CrAs2 [C2/m], (100) facet, 3.8 Å film by r2SCAN → net moment 0.87 μB per atom
TmSeO3Cl [Pnma], (010) facet, 6.9 Å film by HSE06 → net moment 0.33 μB per atom
Pr2Ni2ON3 [Fmmm] by PBEsol → net moment 0.29 μB per atom
Mn2PtNi3 [P2/m] by optPBE-vdW → net moment 1.44 μB per atom
Pd5Ni [P4/mmm] by PBEsol → net moment 0.39 μB per atom
CsNiCl3-type RbCoCl3, (11-20) facet, 10.4 Å film by r2SCAN → net moment 0.60 μB per atom
NbFe4B2 [Cmmm], (100) facet, 8.4 Å film by HSE12s → net moment 1.72 μB per atom
FeWO4Cl [P4/nmm], 2D sheet, 1 layer by r2SCAN (remark: not the ground state) → net moment 0.71 μB per atom